MgSb2TiS6 (R3) by PET-OMat-S (machine-learned potential) → lowest q = 0 optical phonon frequency ν_opt (minus sign if imaginary) 60.25 1/cm